Calculated properties

When orthorhombic K$_2$ReF$_8$ (potassium octafluororhenate(VI)) (space group Pnma) is calculated with r2SCAN shifted to the HSE06 gap, the refractive index along the a axis at 589 nm is 1.58, the refractive index for 589 nm light polarised parallel to the b-axis is 1.60 and the refractive index n in the crystallographic c direction at λ = 589 nm is 1.58.
We ran r2SCAN shifted to the HSE06 gap on K3Nd(PO4)2 (space group P21/m) and found that its refractive index at 589 nm in a direction 22° from the a axis is 1.65, its refractive index for 589 nm light polarised parallel to the b-axis is 1.66 and its refractive index (589 nm, 23° from c) is 1.67.
When triclinic C$_8$H$_{24}$Cl$_2$CuN$_4$O$_8$ (space group P$\bar{1}$) is calculated with r2SCAN+rVV10 shifted to the HSE06 gap, the index of refraction at 17° to the b-axis for a wavelength of 589 nm is 1.57, the refractive index at 589 nm in a direction 32° from the a axis is 1.58 and the refractive index (589 nm, 44° from c) is 1.62.
We ran r2SCAN+rVV10 shifted to the HSE06 gap on triclinic C$_9$H$_{14}$N$_2$O$_2$S$_2$ (space group P$\bar{1}$) and found that its index of refraction at 7° to the b-axis for a wavelength of 589 nm is 1.65, its n (λ = 589 nm, E nearly ⊥ ab) is 1.80 and its refractive index at 589 nm in a direction 3° from the a axis is 1.92.
When monoclinic LiNiO$_2$ (lithium nickel oxide) (space group C2/m) is calculated with r2SCAN+U shifted to the HSE06 gap, the refractive index (589 nm, 28° from c) is 2.27, the refractive index at 589 nm in a direction 50° from the a axis is 2.64 and the refractive index for 589 nm light polarised parallel to the b-axis is 2.85.
When K3V2Br2F5 (space group I4/mmm) is calculated with r2SCAN+U shifted to the HSE06 gap, the refractive index at 589 nm (E ⊥ c) is 1.62 and the refractive index n in the crystallographic c direction at λ = 589 nm is 1.68.
We ran r2SCAN shifted to the HSE06 gap on LiNd4AuO8 (space group Cmmm) and found that its refractive index along the a axis at 589 nm is 2.18, its refractive index for 589 nm light polarised parallel to the b-axis is 2.00 and its refractive index n in the crystallographic c direction at λ = 589 nm is 2.18.
When tetragonal Rb$_2$HfBr$_2$Cl$_4$ (space group I4/mmm) is calculated with r2SCAN+rVV10 shifted to the HSE06 gap, the refractive index at 589 nm (E ⊥ c) is 1.82 and the refractive index n in the crystallographic c direction at λ = 589 nm is 1.87.
When triclinic Bi$_{25}$O$_{38}$ (space group P1) is calculated with r2SCAN shifted to the HSE06 gap, the index of refraction at 21° to the b-axis for a wavelength of 589 nm is 2.40, the refractive index (589 nm, 45° from c) is 2.41 and the refractive index at 589 nm in a direction 50° from the a axis is 2.43.
We ran r2SCAN+rVV10 shifted to the HSE06 gap on monoclinic Sr$_6$S$_5$ (space group C2/m) and found that its refractive index (589 nm, 42° from c) is 1.90, its refractive index at 589 nm in a direction 22° from the a axis is 2.23 and its refractive index for 589 nm light polarised parallel to the b-axis is 2.35.
We ran r2SCAN shifted to the HSE06 gap on rhombohedral InAsO$_3$ (space group R3m) and found that its refractive index at 589 nm (E ⊥ c) is 1.90 and its refractive index n in the crystallographic c direction at λ = 589 nm is 1.88.
We ran r2SCAN shifted to the HSE06 gap on Na4PdP2S8 (space group P-1) and found that its index of refraction at 35° to the b-axis for a wavelength of 589 nm is 2.11, its refractive index at 589 nm in a direction 26° from the a axis is 2.17 and its refractive index (589 nm, 44° from c) is 2.45.
When rhombohedral SrAg$_2$PbCl$_6$ (space group R$\bar{3}$) is calculated with r2SCAN shifted to the HSE06 gap+SOC, the refractive index at 589 nm (E ⊥ c) is 1.92 and the refractive index n in the crystallographic c direction at λ = 589 nm is 1.96.
When Tl2CuNiF6 (space group P4/mmm) is calculated with r2SCAN+U shifted to the HSE06 gap, the refractive index at 589 nm (E ⊥ c) is 2.07 and the refractive index n in the crystallographic c direction at λ = 589 nm is 1.84.
We ran r2SCAN+U shifted to the HSE06 gap on monoclinic Ga$_2$VMoO$_6$ (space group C2/c) and found that its refractive index (589 nm, 54° from c) is 2.04, its refractive index at 589 nm in a direction 44° from the a axis is 2.12 and its index of refraction at 40° to the b-axis for a wavelength of 589 nm is 2.22.
We ran r2SCAN shifted to the HSE06 gap on Li6US6 (space group R-3m) and found that its refractive index at 589 nm (E ⊥ c) is 2.37 and its refractive index n in the crystallographic c direction at λ = 589 nm is 2.34.
We ran r2SCAN shifted to the HSE06 gap on Li2CdZrF8 (space group I-4) and found that its refractive index at 589 nm (E ⊥ c) is 1.53 and its refractive index n in the crystallographic c direction at λ = 589 nm is 1.54.
We ran r2SCAN shifted to the HSE06 gap on orthorhombic ordered Mg$_{0.5}$Hg$_{0.5}$S (space group Pna2$_1$) and found that its refractive index along the a axis at 589 nm is 2.49, its refractive index for 589 nm light polarised parallel to the b-axis is 2.51 and its refractive index n in the crystallographic c direction at λ = 589 nm is 2.51.
When β-Na$_2$CuP$_2$O$_7$ is calculated with r2SCAN shifted to the HSE06 gap, the refractive index (589 nm, 4° from c) is 1.57, the refractive index n for 589 nm light polarised nearly normal to the b–c plane is 1.60 and the refractive index for 589 nm light polarised parallel to the b-axis is 1.60.
When Cs2SnAs2 (space group Ibam) is calculated with r2SCAN+rVV10 shifted to the HSE06 gap, the refractive index along the a axis at 589 nm is 2.92, the refractive index for 589 nm light polarised parallel to the b-axis is 2.98 and the refractive index n in the crystallographic c direction at λ = 589 nm is 3.31.
When K3NaPu2O9 (space group P-3m1) is calculated with r2SCAN shifted to the HSE06 gap, the refractive index at 589 nm (E ⊥ c) is 2.33 and the refractive index n in the crystallographic c direction at λ = 589 nm is 2.35.
We ran r2SCAN+rVV10 shifted to the HSE06 gap on InSiTe (space group R-3m) and found that its refractive index at 589 nm (E ⊥ c) is 3.64 and its refractive index n in the crystallographic c direction at λ = 589 nm is 3.88.
We ran r2SCAN+rVV10 shifted to the HSE06 gap on monoclinic NaPuI$_4$ (space group C2/m) and found that its refractive index at 589 nm in a direction 24° from the a axis is 1.94, its index of refraction at 6° to the b-axis for a wavelength of 589 nm is 1.99 and its refractive index (589 nm, 34° from c) is 2.02.
When orthorhombic ordered RbMg$_{0.5}$Zn$_{0.5}$P (space group Ibam) is calculated with r2SCAN+rVV10 shifted to the HSE06 gap, the refractive index along the a axis at 589 nm is 2.90, the refractive index for 589 nm light polarised parallel to the b-axis is 2.71 and the refractive index n in the crystallographic c direction at λ = 589 nm is 2.93.
When orthorhombic PuCl$_2$F$_2$ (space group Cmmm) is calculated with r2SCAN+rVV10 shifted to the HSE06 gap, the refractive index along the a axis at 589 nm is 1.78, the refractive index for 589 nm light polarised parallel to the b-axis is 1.78 and the refractive index n in the crystallographic c direction at λ = 589 nm is 1.99.
When triclinic Bi$_7$Nb$_3$O$_{18}$ (space group P1) is calculated with r2SCAN shifted to the HSE06 gap, the refractive index (589 nm, 24° from c) is 2.42, the n(589 nm, E nearly ⊥ ac) is 2.47 and the refractive index at 589 nm in a direction 28° from the a axis is 2.50.
We ran r2SCAN+rVV10 shifted to the HSE06 gap on tetragonal C$_{24}$H$_{20}$BRb (rubidium tetraphenylborate) (space group I$\bar{4}$2m) and found that its refractive index at 589 nm (E ⊥ c) is 1.83 and its refractive index n in the crystallographic c direction at λ = 589 nm is 1.75.
We ran r2SCAN+rVV10 shifted to the HSE06 gap on rhombohedral HfP$_2$Se$_6$ (space group R3) and found that its refractive index at 589 nm (E ⊥ c) is 3.26 and its refractive index n in the crystallographic c direction at λ = 589 nm is 2.78.
When monoclinic Y$_2$O$_3$ (yttria) (space group P2$_1$/m) is calculated with r2SCAN shifted to the HSE06 gap, the refractive index at 589 nm in a direction 22° from the a axis is 1.96, the refractive index (589 nm, 39° from c) is 2.00 and the refractive index for 589 nm light polarised parallel to the b-axis is 2.01. Experiment gives Y2O3 (Ia-3) a refractive index of 1.9 (infrared).
We ran r2SCAN+rVV10 shifted to the HSE06 gap on triclinic C$_{14}$H$_{20}$Co$_3$N$_{22}$O$_{10}$ (space group P$\bar{1}$) and found that its index of refraction at 28° to the b-axis for a wavelength of 589 nm is 1.55, its refractive index (589 nm, 14° from c) is 1.65 and its refractive index at 589 nm in a direction 43° from the a axis is 1.75.
We ran r2SCAN+rVV10 shifted to the HSE06 gap on Rb2Ac2USe6 (space group C2/m) and found that its index of refraction at 589 nm for light polarized perpendicular to the ab-plane is 2.02, its refractive index at 589 nm in a direction 29° from the a axis is 2.18 and its index of refraction at 29° to the b-axis for a wavelength of 589 nm is 2.19.
We ran r2SCAN+rVV10 shifted to the HSE06 gap on SrSe3 (space group P-421m) and found that its refractive index at 589 nm (E ⊥ c) is 3.34 and its refractive index n in the crystallographic c direction at λ = 589 nm is 3.16.